First-principles data

Li4Cu3AlP4 [P-43m] by r2SCAN meta-GGA -> principal plasma energy ratio ħω_p,mid/ħω_p,max 1, a* − b* 17
Au3Li3GeSb2 [Imm2, #44] by r2SCAN meta-GGA -> principal plasma energy ratio ħω_p,mid/ħω_p,max 0.89
ZrLiS2 [R-3m, #166] by r2SCAN meta-GGA -> principal plasma energy ratio ħω_p,mid/ħω_p,max 1, ⟨ε_2^inter⟩ (λ = 800–2500 nm) 0.2, volume-normalized absorption cross-section of a small spherical particle in water, averaged over λ = 700–1350 nm 24.3 μm² per μm³, volume-normalized absorption cross-section of a small spherical particle in water, averaged over λ = 400–700 nm 6.0 μm² per μm³
half-Heusler PdMgSb [F-43m, #216] by r2SCAN meta-GGA -> principal plasma energy ratio ħω_p,mid/ħω_p,max 1
Pt4Ba3Sb2 [P-62m, #189] by r²SCAN+rVV10 -> principal plasma energy ratio ħω_p,mid/ħω_p,max 1
Y6B7F6 [Amm2, #38] by r²SCAN+rVV10 -> principal plasma energy ratio ħω_p,mid/ħω_p,max 0.51
AuNiSr4 [Pmc21, #26] by r2SCAN meta-GGA -> principal plasma energy ratio ħω_p,mid/ħω_p,max 0.89, ⟨ε_2^inter⟩ (λ = 800–2500 nm) 29.5, volume-normalized absorption cross-section of a small spherical particle in water, averaged over λ = 700–1350 nm 8.4 μm² per μm³, volume-normalized absorption cross-section of a small spherical particle in water, averaged over λ = 400–700 nm 44.2 μm² per μm³
GaMgLi2 [F-43m, #216] by r2SCAN meta-GGA -> principal plasma energy ratio ħω_p,mid/ħω_p,max 1
6R-CaGe2 [R-3m] by r2SCAN meta-GGA (remark: only rough, in a semimetal) -> principal plasma energy ratio ħω_p,mid/ħω_p,max 1
ZnAs [F-43m] by r²SCAN+rVV10 -> principal plasma energy ratio ħω_p,mid/ħω_p,max 1
HgI4 [C2/c, #15] by r²SCAN+rVV10 -> principal plasma energy ratio ħω_p,mid/ħω_p,max 0.58
Li2Sb [Fm-3m, #225] by r2SCAN meta-GGA -> principal plasma energy ratio ħω_p,mid/ħω_p,max 1
Ac4BiSb3O4 [Pmm2] by r²SCAN+rVV10 -> principal plasma energy ratio ħω_p,mid/ħω_p,max 0.99
BiMgCaAs [I4/mmm, #139] by r²SCAN+rVV10 -> principal plasma energy ratio ħω_p,mid/ħω_p,max 1
CuNaS4 [P2/m, #10] by r2SCAN meta-GGA -> principal plasma energy ratio ħω_p,mid/ħω_p,max 0.94, a* − b* -2
ZnLi2Si [P63/mmc, #194] by r²SCAN+rVV10 -> principal plasma energy ratio ħω_p,mid/ħω_p,max 1
Ca2NaN [R-3m, #166] by r²SCAN+rVV10 -> principal plasma energy ratio ħω_p,mid/ħω_p,max 1
klockmannite cupric selenide by r²SCAN+rVV10 -> principal plasma energy ratio ħω_p,mid/ħω_p,max 1
Hf4CN2S2 [R-3m, #166], wavelength: 633, thickness: 10 by r2SCAN meta-GGA (remark: only rough, in a semimetal) -> principal plasma energy ratio ħω_p,mid/ħω_p,max 1
NaWO3 [Pm-3m] by r2SCAN meta-GGA -> principal plasma energy ratio ħω_p,mid/ħω_p,max 1, a* − b* -106.0
Ta12HfO29 [I-4m2, #119] by r2SCAN meta-GGA -> principal plasma energy ratio ħω_p,mid/ħω_p,max 1, ⟨ε_2^inter⟩ (λ = 800–2500 nm) 2.4, volume-normalized absorption cross-section of a small spherical particle in water, averaged over λ = 700–1350 nm 27.5 μm² per μm³, volume-normalized absorption cross-section of a small spherical particle in water, averaged over λ = 400–700 nm 7.3 μm² per μm³
BaHg [Pm-3m] by r²SCAN+rVV10 -> principal plasma energy ratio ħω_p,mid/ħω_p,max 1
MoKO3 [Pm-3m, #221] by r2SCAN meta-GGA -> principal plasma energy ratio ħω_p,mid/ħω_p,max 1, a* − b* 33
Al2RuLi [Fm-3m, #225] by r2SCAN meta-GGA -> principal plasma energy ratio ħω_p,mid/ħω_p,max 1, ⟨ε_2^inter⟩ (λ = 800–2500 nm) 29.1, volume-normalized absorption cross-section of a small spherical particle in water, averaged over λ = 700–1350 nm 5.1 μm² per μm³, volume-normalized absorption cross-section of a small spherical particle in water, averaged over λ = 400–700 nm 18.8 μm² per μm³